Calculated properties

BEEF-vdW predicts that Ca2GeO4 (Fddd, no. 70) has a theoretical electronic band gap of 3.65 eV.
r²SCAN gives Na3HClF (C2/m, no. 12) a theoretical electronic band gap of 4.18 eV.
mBEEF predicts that BaSnF6 (R-3m, no. 166) has a theoretical electronic band gap of 6.06 eV.
HSE predicts that the (101) surface of Ti2NbRu3 (P4/mmm) (8.7 Å film) has a theoretical electronic band gap of 0.00 eV.
LDA gives a sheet of ScTe3 (Cmcm) (2 layers) a theoretical electronic band gap of 0.00 eV.
vdW-DF3-opt1 predicts that the (110) surface of Pb4SnSeTe4 (I4mm) (12.7 Å film) has a theoretical electronic band gap of 0.72 eV.
r2SCAN+SOC predicts that the (001) surface of CaRu4Sn6 (I-42m) (4.9 Å film) has a theoretical electronic band gap of 0.00 eV.
GGA-PBEsol gives CdAl4As2P2S (Pm, no. 6) a theoretical electronic band gap of 1.29 eV.
HSE gives Ag2GaAl4 (R-3m) a theoretical electronic band gap of 0.00 eV.
HSE03 gives the (010) face of Y2Rh2Zn (Immm, no. 71) (5.8 Å film) a theoretical electronic band gap of 0.00 eV.
HSE03 gives Ca3SnSe4 (P4/mmm, no. 123) a theoretical electronic band gap of 0.60 eV.
HSE03 predicts that the (110) surface of Mg2ZnN2 (I4/mmm) (11.1 Å film) has a theoretical electronic band gap of 1.61 eV.